{"compound": "indium zinc oxide (amorphous, 2 In per 1 Zn)", "system": "O atom (bonded to 3 In and 1 Zn; 3.04 Å from the defect) at interstitial H (charge -1; as a hydroxyl; nearest metals In at 2.5 Å, Zn at 2.5 Å, In at 2.6 Å, In at 2.7 Å and In at 3.0 Å)", "method": "LAK on r²SCAN geometries", "remark": "such values missed their lab check; a learned potential made the glass; it may ionize in a larger cell; metals trap two of the electrons, and in HSE06 such forms are almost never as stable as charge +1", "¹⁷O NMR quadrupolar coupling parameter C_Q [MHz]": 3.22}
{"compound": "amorphous In-Ga-Zn-O (In:Ga:Zn = 1:1:2)", "system": "O atom (bonded to 1 In, 1 Ga and 2 Zn at 1.85 to 2.31 Å), no defects, quench #8", "method": "HSE06 on r²SCAN geometries", "remark": "such values missed their lab check; a learned potential made the glass", "¹⁷O NMR quadrupolar coupling parameter C_Q [MHz]": -3.62}